amorphous In-Ga-Zn-O (In:Ga:Zn = 1:3:6), In atom (neighbours O at 2.09, 2.10, 2.12, 2.17 and 2.24 Å; nearest metal Zn at 3.07 Å; 3.22 Å from the defect) at an O vacancy with one H 2.8 Å away (charge 0; as H on metal; the missing O was bonded to 2 In, 1 Ga and 1 Zn; the metals nearest to the vacant site are In at 1.2 Å, Zn at 1.9 Å, Ga at 2.5 Å, In at 3.2 Å and Zn at 3.4 Å) by HSE06 on r2SCAN geometries (remark: not checked against measurements; a learned potential made the glass; it may ionize in a larger cell; this method's Ga and In couplings were 30 to 70% too small in two measured radicals; the isotropic part lacks core polarization; this form is never the stable one in HSE06) => isotropic hyperfine interaction with the indium-115 nucleus 52.3 MHz, weakest principal hyperfine coupling to the indium-115 nucleus 51.5 MHz, ¹¹⁵In hyperfine coupling tensor principal component (intermediate in magnitude) 51.9 MHz, largest-magnitude principal value of the ¹¹⁵In hyperfine tensor 53.5 MHz
the gas-phase protolysis SiH2(N(CH3)2)(OCH3) + CH3OH → SiH(N(CH3)2)(OCH3)2 + H2 by transition-state theory with Eckart tunneling on ωB97M-V//ωB97X-D3(BJ) (remark: this method missed its lab check on rates) => log10 of the high-pressure-limit rate constant (cm³ molecule⁻¹ s⁻¹) at 100 °C -29.1, log10 of the high-pressure-limit rate constant (cm³ molecule⁻¹ s⁻¹) at 200 °C -26.2, log10 of the high-pressure-limit rate constant (cm³ molecule⁻¹ s⁻¹) at 300 °C -24.2, log10 of the high-pressure-limit rate constant (cm³ molecule⁻¹ s⁻¹) at 400 °C -22.8
amorphous In-Ga-Zn-O (In:Ga:Zn = 4:1:1), O atom (neighbours In at 2.18 Å (which has 5 O), In at 2.26 Å (5 O), In at 2.31 Å (6 O), In at 2.35 Å (5 O); 2.15 Å from the defect) at an O vacancy (charge +2; the missing O was bonded to 2 In and 1 Zn; nearest metals Zn at 1.9 Å, In at 1.9 Å, In at 2.3 Å, In at 3.1 Å and In at 3.2 Å) by LAK on r2SCAN geometries (remark: such values missed their lab check; a learned potential made the glass) => ¹⁷O quadrupolar coupling constant C_Q 2.08 MHz, η (EFG) 0.29
free-standing TiO2(110) thin film (rutile, P42/mnm, 6 cation layers), 2×1 cell, bare, doped with 1 Zr for Ti per 38 Å² cell, dopants in the outermost cation layer by one-shot HSE06 on r2SCAN+rVV10 orbitals and geometries (remark: not checked against measurements; the k-mesh can miss a band edge) => IP (surface near the dopants) 8.01 eV, VBM depth below the far-side vacuum level 8.34 eV
gaseous AsHMe, name: hydrido(methyl)arsenic by binary-encounter-Bethe (BEB) theory on Hartree-Fock orbitals with an ωB97M-V threshold (remark: this method missed its lab check) => peak total electron-impact ionisation cross-section 7.59 Å²
reaction Ru(CH2CHCHCH2)(PhEt)* → Ru(cyclo[C(CHCH3)CHCHCHCHCH])(CH2CHCHCH2)* + H* on Ru(0001) precovered with 3.8 NH per nm², 1.59 nm² cell, PhEt: ethylbenzene by optB88-vdW//rev-vdW-DF2 (remark: the same calculation in rev-vdW-DF2 missed its lab check on clean surfaces' barriers; a bond is so stretched that an adsorbate may be little more than its pieces) => forward barrier Ea,fwd, referenced to the adsorbed reactant 0.45 eV
interstitial O near the interface of amorphous SiO2 on amorphous InGaZnO4, 3.7 Å into the amorphous InGaZnO4 from interface 1, bonded to 1 O at charge +2, bonded to 2 Ga + 1 In at charge -2 by hybrid DFT (HSE06) (remark: one site in one model; a metastable level; the glass itself may hold the carrier; includes a wider rearrangement of the stack; not converged with the cell's size; its depth differs with its charge; this method missed its lab check; includes rebonding) => vertical transition level relative to the a-InGaZnO4 valence band maximum, q = +1 → +2 0.01 eV, relaxation energy after the vertical transition from charge +1 to +2 2.11 eV, offset ΔQ of the potential energy minima in the configuration coordinate diagram, +2/+1 10.9 amu^½ Å
amorphous In-Ga-Zn-O (In:Ga:Zn = 1:2:1), O atom (bonded to 1 Ga and 2 Zn; 2.76 Å from the defect) at an O vacancy holding one H (charge -1; as H on metal; the missing O was bonded to 1 In, 1 Ga and 1 Zn; nearest metals Zn at 1.7 Å, Ga at 1.9 Å, In at 2.6 Å, Ga at 3.0 Å and Ga at 3.4 Å) by DFT (r2SCAN) (remark: not checked against measurements; a learned potential made the glass; it may ionize in a larger cell; metals trap two of the electrons, and in HSE06 such forms are almost never as stable as charge +1; without the cell's charged background, about 0.2 eV higher per unit of positive charge; with the core hole its sign may differ) => O 1s BE shift (initial state only) vs. mean O BE of the defect-free film -0.48 eV, change in the atom's initial-state O 1s binding energy on introducing the defect -0.11 eV
a-In-Ga-O (cation ratio In:Ga = 1:2), O atom (bonded to 1 In and 2 Ga; 3.28 Å from the defect) at an O vacancy holding one H (charge -1; as H on metal; the missing O was bonded to 3 Ga; nearest metals Ga at 1.6 Å, Ga at 2.1 Å, Ga at 2.9 Å, In at 3.1 Å and In at 3.4 Å) by DFT (r2SCAN) (remark: not checked against measurements; a learned potential made the glass; metals trap two of the electrons, and in HSE06 such forms are almost never as stable as charge +1; includes a lasting rearrangement of the glass; without the cell's charged background, about 0.2 eV higher per unit of positive charge; with the core hole its sign may differ) => O 1s BE shift (initial state only) vs. mean O BE of the defect-free film 0.43 eV, change in the atom's initial-state O 1s binding energy on introducing the defect 0.26 eV
the first transition state in the aqueous cleavage of the Ta-O bond of TaO(OH)2-OTaO(OH)2 (a cluster model of Ta2O5) by H2O2 (keeping its O-O bond), 3 further explicit waters, etchant at 1 mol/L, a path on which the metal first binds the new group; at this point: Ta-O forms by ωB97M-V/SMD//B3LYP-D4 => Ta-O Wiberg bond order (bond to the leaving group) 0.79
GaN(10-10) passivated with one NH2 group per top-layer Ga and one H atom per top-layer N, reaction N-H* + Ti(NMe2)4 → N-Ti(NMe2)3* + HNMe2 (first ligand exchange), 0.99 nm² cell by HSE06-D3(BJ)//r2SCAN+rVV10 => theoretical E_gap (thin slab, incl. surface states, before reaction) 3.57 eV, highest occupied level of the slab relative to the vacuum level before the reaction -5.75 eV, pre-reaction slab LUMO (vs. vacuum) -2.18 eV, theoretical thin-slab band gap including surface states at the transition state 3.16 eV, theoretical thin-slab band gap including surface states after the reaction and removal of any gaseous product 3.15 eV, highest occupied orbital energy E_HOMO of the reacted slab (vacuum level at zero, any gaseous product desorbed) -5.12 eV
zinc-blende SiGe (space group F-43m), Ni on Si's site, an ordered alloy, charge -2, spin 1, about C3v symmetry, nucleus: Si with 4 Ge at 2.40 to 2.41 Å, 3.87 Å from the atom with the most spin, mean of 6 alike by PBEsol on HSE06 geometries (remark: not a gapped ground state in this method) => site spin magnetisation (Voronoi-cell integration) 0.040 electrons